DFT results

reaction Ru(CH2CHCHCH2)(PhEt)* → Ru(CH2CHCCH2)(PhEt)* + H* on Ru(10-15) precovered with 5.9 NH per nm², 1.69 nm² cell, PhEt: ethylbenzene | optB88-vdW//rev-vdW-DF2 (remark: the same calculation in rev-vdW-DF2 missed its lab check on clean surfaces' barriers; the layer rearranges into a higher form than its reference, and a lower one may exist; the search may have missed a lower arrangement of the layer) | energy barrier for the surface reaction from the adsorbed initial state 1.76 eV | E_TS relative to the gas-phase reactant -1.19 eV